When LuCu2Se2I [R-3m] is calculated with DFT (r2SCAN), the average electron effective mass is 0.36 m_0.

We ran DFT (r2SCAN) on Sr3PbSe2S2 [I4/mmm] and found that its average electron effective mass is 0.24 m_0.